DFT results

HSE06 ΔSCF run on m-phase HfO2(001) on an amorphous SiO2 layer, Hf atom (bonded to 5 O at 1.96 to 2.17 Å; 6.1 Å from the defect's centre; 1.2 Å into the monoclinic HfO2 from the interface) at an O vacancy with added 2 H (charge +4; 0.5 Å into the amorphous SiO2 from the interface) in a stack (remark: atoms' shifts narrowly missed their lab check; one small model of the interface; atoms move off their sites; the passivant doesn't stay bonded at the defect; the frozen core made Hf's shifts 21% too large in test molecules) finished: Hf 4f CLS vs. the average BE in the defect-free m-HfO2 interior = 1.55 eV
HSE06 ΔSCF run on Hf0.5Zr0.5O2/SiO2 bilayer on (001) silicon, Hf atom (bonded to 5 O at 1.91 to 2.18 Å; 3.5 Å from the defect's centre; 2.8 Å into the amorphous Hf0.5Zr0.5O2 from the SiO2/Hf0.5Zr0.5O2 interface nearest the channel's lower face) at interstitial H (charge +1; 1.0 Å into the amorphous Hf0.5Zr0.5O2 from the SiO2/Hf0.5Zr0.5O2 interface nearest the channel's lower face) in a stack (remark: atoms' shifts narrowly missed their lab check; one small model of the interface; without the defect, a final state kept from drawing electrons into an empty level; a final state kept from drawing electrons into an empty level; the frozen core made Hf's shifts 21% too large in test molecules) finished: XPS binding-energy shift of Hf 4f from the same atom's defect-free value = 0.22 eV
PBEsol ΔSCF on HSE06 geometries run on a-HfO2 on a-InGaZn4O7, Hf atom (bonded to 6 O at 1.96 to 2.26 Å; 3.0 Å from the defect's centre; 3.0 Å into the amorphous HfO2 from the interface) at an O vacancy with added 2 H (charge +4; 1.8 Å into the amorphous HfO2 from the interface) in a stack (remark: atoms' shifts narrowly missed their lab check; one small model of the interface; includes a wider rearrangement of the stack; the passivant doesn't stay bonded at the defect; the frozen core made Hf's shifts 21% too large in test molecules) finished: XPS binding-energy shift of Hf 4f from the same atom's defect-free value = 0.84 eV, Hf 4f initial-state shift referenced to the same atom without the defect = 0.82 eV, final-state contribution to the Hf 4f core-level shift relative to the same atom without the defect = 0.02 eV
HSE06 ΔSCF run on o-Hf0.5Zr0.5O2(100) on a-SiO2, Hf atom (bonded to 6 O at 1.97 to 2.40 Å; 3.1 Å from the defect's centre; 1.3 Å into the orthorhombic Hf0.5Zr0.5O2 from the interface) at an O vacancy with added N (charge +5; 1.4 Å into the amorphous SiO2 from the interface) in a stack (remark: atoms' shifts narrowly missed their lab check; one small model of the interface; the alloy is an ordered stand-in; includes a wider rearrangement of the stack; atoms move off their sites; the frozen core made Hf's shifts 21% too large in test molecules) finished: XPS binding-energy shift of Hf 4f from the same atom's defect-free value = 1.16 eV
PBEsol ΔSCF on HSE06 geometries run on HfO2/SiO2 on Si0.5Ge0.5(001) strained to Si, Hf atom (bonded to 8 O at 2.08 to 2.46 Å; 2.1 Å into the amorphous HfO2 from the SiO2/HfO2 interface nearest the channel's upper face) in a stack (remark: atoms' shifts narrowly missed their lab check; one small model of the interface; the alloy is an ordered stand-in; a final state kept from drawing electrons into an empty level; the frozen core made Hf's shifts 21% too large in test molecules) finished: Hf 4f chemical shift from the average binding energy in the bulk-like region of the amorphous HfO2 = 0.34 eV, Hf 4f XPS shift (initial-state part, referenced to the average peak position inside the amorphous HfO2 film) = 0.33 eV, ΔBE(Hf 4f) from final-state screening (vs. a-HfO2 interior average) = 0.01 eV
r²SCAN ΔSCF run on TiN(001)/m-HfO2(010)/TiN(001) stack with 7.5 extra O atoms per nm², Hf atom (bonded to 5 O at 2.03 to 2.27 Å and 1 N at 2.05 Å; bonded to the added N; 3.0 Å into the monoclinic HfO2(010) from the electrode's outer plane) at N on O's site (1.5 Å into the monoclinic HfO2(010) from the electrode's outer plane) in a stack (remark: atoms' shifts narrowly missed their lab check; one small model of the interface; includes a wider rearrangement of the stack; the shift's zero is unsure by a few tenths of an eV; the frozen core made Hf's shifts 21% too large in test molecules) finished: Hf 4f XPS chemical shift relative to the average binding energy 3–5.5 Å from the metal electrode in defect-free monoclinic HfO2(010) = -0.41 eV
r²SCAN ΔSCF on HSE06 geometries run on HfO2/SiO2 bilayer on (110) silicon, Hf atom (bonded to 5 O at 1.97 to 2.16 Å; 2.1 Å from the defect's centre; 3.2 Å into the amorphous HfO2 from the SiO2/HfO2 interface nearest the channel's upper face) at an O vacancy (charge 0; 2.9 Å into the amorphous HfO2 from the SiO2/HfO2 interface nearest the channel's upper face) in a stack (remark: atoms' shifts narrowly missed their lab check; one small model of the interface; without the defect, a final state kept from drawing electrons into an empty level; a final state kept from drawing electrons into an empty level; the frozen core made Hf's shifts 21% too large in test molecules) finished: XPS binding-energy shift of Hf 4f from the same atom's defect-free value = -0.52 eV
PBEsol ΔSCF on HSE06+D3(BJ) geometries run on a-HfO2-coated WS2 monolayer, Hf atom (bonded to 5 O at 1.91 to 2.18 Å and 1 Cl at 2.74 Å; bonded to the added Cl; 2.3 Å into the amorphous HfO2 from the interface) at an O dangling bond (backed by two Hf) with Cl in place of the O (charge 0; 1.0 Å into the amorphous HfO2 from the interface) in a stack (remark: atoms' shifts narrowly missed their lab check; one small model of the interface; the frozen core made Hf's shifts 21% too large in test molecules) finished: Hf 4f binding energy shift relative to the average inside the defect-free amorphous HfO2 = -0.17 eV, ΔE_init(Hf 4f) relative to the mean binding energy inside defect-free a-HfO2 = -0.21 eV, Hf 4f binding energy shift arising from final-state effects, relative to the average line inside the amorphous HfO2 in the absence of the defect = 0.04 eV
PBEsol ΔSCF on r²SCAN geometries run on m-hafnia, F–Sc complex (F_O–Sc_Hf), charge 0, on the O site with 3 Hf at 2.04 to 2.14 Å, atom: Hf with 6 O at 2.03 to 2.22 Å and 1 F at 2.13 Å, 2.1 Å from the defect (remark: such values missed their lab check, which had only other elements; the frozen core may make Hf's shifts 10 to 20% too large) finished: ΔE_B(Hf 4f) relative to the perfect crystal = 0.27 eV
r²SCAN ΔSCF on HSE06+D3(BJ) geometries run on a-HfO2-coated WSe2 monolayer, Hf atom (bonded to 6 O at 2.06 to 2.29 Å and 1 Cl at 2.47 Å; bonded to the added Cl; 2.7 Å into the amorphous HfO2 from the interface) at an O dangling bond (backed by two Hf) with Cl in place of the O (charge 0; 0.9 Å into the amorphous HfO2 from the interface) in a stack (remark: atoms' shifts narrowly missed their lab check; one small model of the interface; the frozen core made Hf's shifts 21% too large in test molecules) finished: XPS binding-energy shift of Hf 4f from the same atom's defect-free value = -0.11 eV
HSE06 ΔSCF on r²SCAN geometries run on HZO (space group Pc), Pt-on-Hf substitution, polar orthorhombic phase, Hf and Zr in alternate (001) planes, charge -4, atom: Hf with 7 O at 2.10 to 2.38 Å and 1 Pt at 2.61 Å, 2.6 Å from the defect (remark: such values missed their lab check, which had only other elements; the frozen core may make Hf's shifts 10 to 20% too large) finished: ΔE_B(Hf 4f) relative to the perfect crystal = -0.89 eV
PBEsol ΔSCF on r²SCAN geometries run on cubic Y2O3 (space group Ia-3), Ca on Y's site next to Hf on Y's site, charge 0, on the Y site with 6 O at 2.25 to 2.33 Å and the Y site with 6 O at 2.28 Å, atom: Hf with 6 O at 2.05 to 2.21 Å, part of the defect (remark: such values missed their lab check, which had only other elements; the frozen core may make Hf's shifts 10 to 20% too large) finished: Hf 4f core-level shift with respect to Hf_Y in the +1 charge state = -0.34 eV
PBEsol ΔSCF on r²SCAN geometries run on monoclinic zirconium dioxide, Hf–O complex (Hf_Zr–O_i), charge +2, atom: Hf with 7 O at 2.03 to 2.27 Å, part of the defect (remark: such values missed their lab check, which had only other elements; the frozen core may make Hf's shifts 10 to 20% too large) finished: Hf 4f core-level shift with respect to Hf_Zr in the 0 charge state = 0.52 eV